Computed values

With BEEF-vdW, we obtain for Sr4Ag4TeS3Br4 (I4mm, no. 107) a computed band gap Eg of 0.99 eV.
With DFT-HSE06, we obtain for the (010) surface of Ag3SF2 (Immm) (7.3 Å film) a computed band gap Eg of 0.00 eV.